DFT results

Calculations on monoclinic LiPb2YTe4 in P2/m with r2SCAN shifted to the HSE06 gap + SOC yield a calculated absorption onset relative to the band gap of 0.25 eV, a threshold energy for direct absorption of 10 per micrometer of 1.72 eV, an α_direct at λ = 589 nm of 15 per μm and an ideal solar cell efficiency for a 0.5 μm thick absorber with direct absorption only of 21.3 %.

With r2SCAN+rVV10 shifted to the HSE06 gap, we obtain for RbLiSbCl6 in P312 a calculated absorption onset relative to the band gap of 0.12 eV, a threshold energy for direct absorption of 10 per micrometer of 4.51 eV, an α_direct at λ = 589 nm of 0.00 per μm and an ideal solar cell efficiency for a 0.5 μm thick absorber with direct absorption only of 3.8 %.

With r2SCAN+rVV10 shifted to the HSE06 gap, we obtain for monoclinic Bi3InSe6 in P2_1/m a calculated absorption onset relative to the band gap of 0.39 eV, a threshold energy for direct absorption of 10 per micrometer of 2.16 eV, an α_direct at λ = 589 nm of 7.8 per μm and an ideal solar cell efficiency for a 0.5 μm thick absorber with direct absorption only of 22.4 %.

Calculations on monoclinic Bi2FeTiO6 in P2_1/c with r2SCAN+U shifted to the HSE06 gap yield a calculated absorption onset relative to the band gap of 0.30 eV, a threshold energy for direct absorption of 10 per micrometer of 3.61 eV, an α_direct at λ = 589 nm of 0.00 per μm and an ideal solar cell efficiency for a 0.5 μm thick absorber with direct absorption only of 8.9 %.

With r2SCAN shifted to the HSE06 gap + SOC, we obtain for tetragonal Ca4PbPo5 in I4/mmm a calculated absorption onset relative to the band gap of 0.16 eV, a threshold energy for direct absorption of 10 per micrometer of 1.23 eV and an ideal solar cell efficiency for a 0.5 μm thick absorber with direct absorption only of 3.8 %.

Calculations on orthorhombic CsHTe in Amm2 with r2SCAN+rVV10 shifted to the HSE06 gap yield a calculated absorption onset relative to the band gap of 1.72 eV, a threshold energy for direct absorption of 10 per micrometer of 3.04 eV, an α_direct at λ = 589 nm of 0.36 per μm and an ideal solar cell efficiency for a 0.5 μm thick absorber with direct absorption only of 5.6 %.

Calculations on orthorhombic PbSnO4 in Cmmm with r2SCAN shifted to the HSE06 gap yield a calculated absorption onset relative to the band gap of 0.75 eV, a threshold energy for direct absorption of 10 per micrometer of 3.13 eV, an α_direct at λ = 589 nm of 3.7 per μm and an ideal solar cell efficiency for a 0.5 μm thick absorber with direct absorption only of 13.4 %.

With r2SCAN shifted to the HSE06 gap, we obtain for orthorhombic LuCoH3 in Cmcm a calculated absorption onset relative to the band gap of 0.49 eV, a threshold energy for direct absorption of 10 per micrometer of 1.33 eV, an α_direct at λ = 589 nm of 34 per μm and an ideal solar cell efficiency for a 0.5 μm thick absorber with direct absorption only of 11.4 %.

With r2SCAN shifted to the HSE06 gap, we obtain for tetragonal SrCaCu2O4 in I4/mmm a calculated absorption onset relative to the band gap of 0.81 eV, a threshold energy for direct absorption of 10 per micrometer of 3.10 eV, an α_direct at λ = 589 nm of 0.00 per μm and an ideal solar cell efficiency for a 0.5 μm thick absorber with direct absorption only of 2.6 %.

With r2SCAN shifted to the HSE06 gap + SOC, we obtain for monoclinic Tl4ThTe4 in C2/m a calculated absorption onset relative to the band gap of 0.12 eV, a threshold energy for direct absorption of 10 per micrometer of 2.01 eV, an α_direct at λ = 589 nm of 17 per μm and an ideal solar cell efficiency for a 0.5 μm thick absorber with direct absorption only of 27.8 %.

With r2SCAN+rVV10 shifted to the HSE06 gap, we obtain for Sr3ScP3 in Pnma a calculated absorption onset relative to the band gap of 0.16 eV, a threshold energy for direct absorption of 10 per micrometer of 2.36 eV, an α_direct at λ = 589 nm of 0.82 per μm and an ideal solar cell efficiency for a 0.5 μm thick absorber with direct absorption only of 18.4 %.

With r2SCAN+rVV10 shifted to the HSE06 gap, we obtain for Ca2CdUS6 in R3 a calculated absorption onset relative to the band gap of 0.19 eV, a threshold energy for direct absorption of 10 per micrometer of 2.71 eV, an α_direct at λ = 589 nm of 0.00 per μm and an ideal solar cell efficiency for a 0.5 μm thick absorber with direct absorption only of 11.8 %.

Calculations on triclinic C22H16O in P-1 with r2SCAN+rVV10 shifted to the HSE06 gap yield a calculated absorption onset relative to the band gap of 0.00 eV, a threshold energy for direct absorption of 10 per micrometer of 2.76 eV, an α_direct at λ = 589 nm of 0.00 per μm and an ideal solar cell efficiency for a 0.5 μm thick absorber with direct absorption only of 7.5 %.

With r2SCAN shifted to the HSE06 gap, we obtain for AgVO3 in Cmcm a calculated absorption onset relative to the band gap of 0.41 eV, a threshold energy for direct absorption of 10 per micrometer of 3.43 eV, an α_direct at λ = 589 nm of 0.00 per μm and an ideal solar cell efficiency for a 0.5 μm thick absorber with direct absorption only of 6.2 %.

Calculations on triclinic C15H14N3O2Pd in P-1 with r2SCAN+rVV10 shifted to the HSE06 gap yield a calculated absorption onset relative to the band gap of 0.06 eV, a threshold energy for direct absorption of 10 per micrometer of 2.77 eV, an α_direct at λ = 589 nm of 0.00 per μm and an ideal solar cell efficiency for a 0.5 μm thick absorber with direct absorption only of 9.4 %.

With r2SCAN+rVV10 shifted to the HSE06 gap, we obtain for triclinic C19H16FN3O in P-1 a calculated absorption onset relative to the band gap of 0.00 eV, a threshold energy for direct absorption of 10 per micrometer of 3.39 eV, an α_direct at λ = 589 nm of 0.00 per μm and an ideal solar cell efficiency for a 0.5 μm thick absorber with direct absorption only of 1.8 %.

Calculations on monoclinic K3USb2Se6 in C2/m with r2SCAN+rVV10 shifted to the HSE06 gap yield a calculated absorption onset relative to the band gap of 0.26 eV, a threshold energy for direct absorption of 10 per micrometer of 1.60 eV, an α_direct at λ = 589 nm of 9.4 per μm and an ideal solar cell efficiency for a 0.5 μm thick absorber with direct absorption only of 26.0 %.

Calculations on orthorhombic Tl2VBr5 in Cmcm with r2SCAN+U+rVV10 shifted to the HSE06 gap yield a calculated absorption onset relative to the band gap of 0.07 eV, a threshold energy for direct absorption of 10 per micrometer of 4.02 eV, an α_direct at λ = 589 nm of 0.00 per μm and an ideal solar cell efficiency for a 0.5 μm thick absorber with direct absorption only of 16.0 %.

With r2SCAN+rVV10 shifted to the HSE06 gap, we obtain for MnIn2Se2S2 in C2 a calculated absorption onset relative to the band gap of 0.08 eV, a threshold energy for direct absorption of 10 per micrometer of 3.16 eV, an α_direct at λ = 589 nm of 0.00 per μm and an ideal solar cell efficiency for a 0.5 μm thick absorber with direct absorption only of 14.6 %.

Calculations on monoclinic YScNi2Sb2 in Pm with r2SCAN shifted to the HSE06 gap + SOC yield a calculated absorption onset relative to the band gap of 0.83 eV, a threshold energy for direct absorption of 10 per micrometer of 1.35 eV, an α_direct at λ = 589 nm of 45 per μm and an ideal solar cell efficiency for a 0.5 μm thick absorber with direct absorption only of 4.3 %.

With r2SCAN+U shifted to the HSE06 gap, we obtain for rhombohedral LiCr2VO6 in R3 a calculated absorption onset relative to the band gap of 0.06 eV, a threshold energy for direct absorption of 10 per micrometer of 2.68 eV, an α_direct at λ = 589 nm of 0.00 per μm and an ideal solar cell efficiency for a 0.5 μm thick absorber with direct absorption only of 10.9 %.

Calculations on triclinic KP15 in P-1 with r2SCAN+rVV10 shifted to the HSE06 gap yield a calculated absorption onset relative to the band gap of 0.34 eV, a threshold energy for direct absorption of 10 per micrometer of 2.61 eV, an α_direct at λ = 589 nm of 0.00 per μm and an ideal solar cell efficiency for a 0.5 μm thick absorber with direct absorption only of 13.8 %.

With r2SCAN+rVV10 shifted to the HSE06 gap, we obtain for Rb2CdSnBr6 in R-3 a calculated absorption onset relative to the band gap of 0.66 eV, a threshold energy for direct absorption of 10 per micrometer of 2.96 eV, an α_direct at λ = 589 nm of 0.00 per μm and an ideal solar cell efficiency for a 0.5 μm thick absorber with direct absorption only of 4.0 %.

Calculations on LiCa3OsO6 in R-3c with r2SCAN shifted to the HSE06 gap yield a calculated absorption onset relative to the band gap of 0.00 eV, a threshold energy for direct absorption of 10 per micrometer of 2.84 eV, an α_direct at λ = 589 nm of 0.00 per μm and an ideal solar cell efficiency for a 0.5 μm thick absorber with direct absorption only of 6.9 %.

Calculations on monoclinic LaDy3S6 in P2_1/m with r2SCAN shifted to the HSE06 gap (remark: 4f levels left out) yield a calculated absorption onset relative to the band gap of 0.74 eV, a threshold energy for direct absorption of 10 per micrometer of 3.69 eV, an α_direct at λ = 589 nm of 0.024 per μm and an ideal solar cell efficiency for a 0.5 μm thick absorber with direct absorption only of 8.4 %.

With r2SCAN+rVV10 shifted to the HSE06 gap, we obtain for PdS6I2 in P-1 a calculated absorption onset relative to the band gap of 0.34 eV, a threshold energy for direct absorption of 10 per micrometer of 2.74 eV, an α_direct at λ = 589 nm of 2.9 per μm and an ideal solar cell efficiency for a 0.5 μm thick absorber with direct absorption only of 20.1 %.

With r2SCAN+rVV10 shifted to the HSE06 gap, we obtain for Fr2HgPdCl6 in I4/mmm a calculated absorption onset relative to the band gap of 0.22 eV, a threshold energy for direct absorption of 10 per micrometer of 2.55 eV, an α_direct at λ = 589 nm of 0.00 per μm and an ideal solar cell efficiency for a 0.5 μm thick absorber with direct absorption only of 10.7 %.

Calculations on monoclinic Ag4ScF7 in C2/m with r2SCAN shifted to the HSE06 gap yield a calculated absorption onset relative to the band gap of 0.48 eV, a threshold energy for direct absorption of 10 per micrometer of 5.15 eV, an α_direct at λ = 589 nm of 0.00 per μm and an ideal solar cell efficiency for a 0.5 μm thick absorber with direct absorption only of 3.7 %.

With r2SCAN+rVV10 shifted to the HSE06 gap, we obtain for KZnSb in P63/mmc a calculated absorption onset relative to the band gap of 0.02 eV, a threshold energy for direct absorption of 10 per micrometer of 1.65 eV, an α_direct at λ = 589 nm of 11 per μm and an ideal solar cell efficiency for a 0.5 μm thick absorber with direct absorption only of 32.2 %.

Calculations on Ba2PdO3 in Immm with r2SCAN shifted to the HSE06 gap yield a calculated absorption onset relative to the band gap of 1.48 eV, a threshold energy for direct absorption of 10 per micrometer of 3.49 eV, an α_direct at λ = 589 nm of 0.00 per μm and an ideal solar cell efficiency for a 0.5 μm thick absorber with direct absorption only of 2.7 %.

With r2SCAN+U+rVV10 shifted to the HSE06 gap, we obtain for Cs2NiAuBr6 in I4/mmm a calculated absorption onset relative to the band gap of 0.65 eV, a threshold energy for direct absorption of 10 per micrometer of 1.83 eV, an α_direct at λ = 589 nm of 28 per μm and an ideal solar cell efficiency for a 0.5 μm thick absorber with direct absorption only of 18.1 %.

With r2SCAN shifted to the HSE06 gap, we obtain for ZrNbO4 in Cmmm a calculated absorption onset relative to the band gap of 0.25 eV, a threshold energy for direct absorption of 10 per micrometer of 1.59 eV and an ideal solar cell efficiency for a 0.5 μm thick absorber with direct absorption only of 24.6 %.